Ag2CdSiTeSe3 (Cm), Sr on Ag's site by HSE06 → (0/+1) defect level above the top of the valence band 1.19 eV, (0/+1) defect level below the bottom of the conduction band 0.02 eV